Calculated properties

Calculations on interstitial N in monoclinic ZrO2 [P21/c] (charge +2, spin 1/2, about C1 symmetry, nucleus: Zr with 7 O at 2.04 to 2.46 Å, 3.3 Å from the atom with the most spin) with DD-PBE0 on HSE06 geometries (remark: the isotropic part lacks core polarization) yield a ⁹¹Zr anisotropic hyperfine coupling constant b (A∥ = a + 2b) of -1.39 MHz.